Simulation summary

With r2SCAN, we obtain for an O atom (bonded to 3 In and 1 Zn; 2.73 Å from the defect) at an O vacancy (charge 0; the missing O was bonded to 3 In; nearest metals In at 1.7 Å, In at 1.8 Å, In at 2.1 Å, Zn at 3.1 Å and In at 3.2 Å) in amorphous InGaZnO4 (a-InGaZnO4) (remark: not checked against measurements; a learned potential made the glass; with the core hole its sign may differ) an O 1s binding energy shift in the initial-state approximation, relative to the O mean in the pristine film of 0.11 eV and an initial-state O 1s core-level binding energy shift relative to the same atom in the defect-free structure of 0.00 eV.
With r2SCAN, we obtain for an O atom (bonded to 1 In and 2 Ga; 3.73 Å from the defect) at an O vacancy holding one H (charge -1; as H on metal; the missing O was bonded to 2 In and 2 Ga; nearest metals In at 1.5 Å, Zn at 1.7 Å, In at 2.3 Å, Ga at 2.8 Å and Ga at 3.7 Å) in In-Ga-Zn oxide (amorphous, 4:2:3 metal atomic ratio) (remark: not checked against measurements; a learned potential made the glass; metals trap two of the electrons, and in HSE06 such forms are almost never as stable as charge +1; without the cell's charged background, about 0.2 eV higher per unit of positive charge; with the core hole its sign may differ) an O 1s binding energy shift in the initial-state approximation, relative to the O mean in the pristine film of -0.54 eV and an initial-state O 1s core-level binding energy shift relative to the same atom in the defect-free structure of -0.14 eV.